Computed values

- Cs2SnCl3Br (I4mm, no. 107): r2SCAN+SOC calculated minimum direct band gap 1.621 eV
- Rb2MgHF3, slab model of the (100) surface, about 10 Å thick ({100} on the underlying tetragonal axes): HSEsol calculated minimum direct band gap 4.704 eV
- (10-10)-oriented Rb2AuCl surface (R-3m, no. 166), 8.1 Å film: r2SCAN calculated minimum direct band gap 1.362 eV
- (010)-oriented strontium arsenide surface (Immm, no. 71), 11.9 Å film: HSE06 calculated minimum direct band gap 0.789 eV